DFT results

- 4H-carborundum, C<sub>i</sub> center, 4H polytype, charge 0, spin 1, about Cs symmetry, nucleus: C with 4 Si at 1.85 to 1.91 Å, 3.75 Å from the atom with the most spin, mean of 4 alike: HSE06 isotropic ¹³C hyperfine coupling a 17.3 MHz, axial ¹³C hyperfine coupling b (A∥ = a + 2b) 1.57 MHz, net spin on the atom (in its Voronoi cell) 0.032 electrons, net s spin on the atom (in its PAW sphere) 0.005 electrons, net p spin on the atom (in its PAW sphere) 0.013 electrons